- FeAl5 in Pmma: r²SCAN total magnetic moment per atom 0.00 μB per atom
- CePu4O10 in I4/mmm: r²SCAN+U total magnetic moment per atom 0.00 μB per atom